First-principles data

With PBE, we obtain for Na5HoTe4 (I4_1/amd) (remark: 4f moments left out) a magnetic moment of 0.00 μB per atom.

Calculations on RbNbB2O6 (Pmn21) with r2SCAN yield a magnetic moment of 0.00 μB per atom.

Calculations on Mg2CrRuO6 (R3) with r2SCAN+U yield a magnetic moment of 0.00 μB per atom.

Calculations on CaFeVO4 (Pnma) with r2SCAN+U yield a magnetic moment of 0.43 μB per atom.

Calculations on Mg2CoNi3 (P6_3/mmc) with r2SCAN yield a magnetic moment of 0.44 μB per atom.

Calculations on UOF2 (Cmcm) with r2SCAN (remark: the magnetic order is undecided) yield a magnetic moment of 0.50 μB per atom.

With r2SCAN+D4, we obtain for S4I (P2_1/m) a magnetic moment of 0.00 μB per atom.

Calculations on Ca(OH)Br (P6_3mc) with r2SCAN+rVV10 yield a magnetic moment of 0.00 μB per atom.

Calculations on AlBO3 (Pna21) with HSE06 yield a magnetic moment of 0.00 μB per atom.

With r2SCAN+U, we obtain for LiFe5O8 (R-3m) a magnetic moment of 0.36 μB per atom. Experiment gives Li0.5Fe2.5O4 (alloy, spinel) a saturation moment per atom of 0.371 μB (0 K).

Calculations on TaRhSb (Pnma) with r2SCAN yield a magnetic moment of 0.00 μB per atom.

Calculations on K3Cu3AuF12 (C2/c) with r2SCAN yield a magnetic moment of 0.00 μB per atom.

Calculations on Na4Mn3CdAs4 (P-42m) with r2SCAN (remark: the magnetic order is undecided) yield a magnetic moment of 0.00 μB per atom.

With PBE, we obtain for RbSmO2 (R-3m) (remark: 4f moments left out) a magnetic moment of 0.00 μB per atom.

With r2SCAN+rVV10, we obtain for RbV2OTe2 (P4/mmm) a magnetic moment of 0.00 μB per atom.

Calculations on Th3Pt3As4 (P3m1) with r2SCAN+rVV10 yield a magnetic moment of 0.00 μB per atom.

Calculations on LiBH4 (P63) with r2SCAN yield a magnetic moment of 0.00 μB per atom.

With HSEsol, we obtain for NaSc2InSe4 (C2/m) a magnetic moment of 0.00 μB per atom.

Calculations on SrPa2O6 (C2/c) with r2SCAN yield a magnetic moment of 0.00 μB per atom.

With r2SCAN+D4, we obtain for (PHClF)(PCl2F) (P1) a magnetic moment of 0.00 μB per atom.

With r2SCAN, we obtain for elpasolite Cs2KAlF6 (Fm-3m) a magnetic moment of 0.00 μB per atom.

Calculations on FeWN2 (P6_3/mmc) with r2SCAN yield a magnetic moment of 1.00 μB per atom.

With r2SCAN+D4, we obtain for C5H4OS2 (P2_1) a magnetic moment of 0.00 μB per atom.

Calculations on Cs2AgFeBr6 (P-3m1) with r2SCAN+rVV10 yield a magnetic moment of 0.00 μB per atom.